Simulation summary

Crystal  Symmetry  Case  Theory  E_surf [J/m2]
CaZn₂F₆  P3̄1m  (101̄1) surface plane, terminated by F over F and Zn  r2SCAN meta-GGA  0.56